When *CH₃CH(CH₃)CH₃ → *CH₃CH(CH₂)CH₃ + *H on theta-CuAl₂(001) (Al-terminated) is calculated with harmonic transition-state theory on RPBE//rev-vdW-DF2, the log10 of the backward rate constant in site⁻¹ s⁻¹ at 300 °C and unit coverages is 2.6 and the log10 of the probability of reaction per surface impingement from the gas at 300 °C is -17.7.